First-principles data

When tetragonal rubidium mercury zinc fluoride RbHgZnF6 (P42/mmc) is calculated with r2SCAN, the net spin moment is 0.00 Bohr magnetons per atom.
When monoclinic lithium magnesium platinum sulfide Li4MgPtS4 (C2/m) is calculated with HSEsol, the net spin moment is 0.00 Bohr magnetons per atom.
We ran r2SCAN on orthorhombic Be2GeP4Sn (Pmn21) and found that its net spin moment is 0.00 Bohr magnetons per atom.
When PbBi3Te2 (P-3m1) is calculated with r2SCAN+rVV10, the net spin moment is 0.00 Bohr magnetons per atom.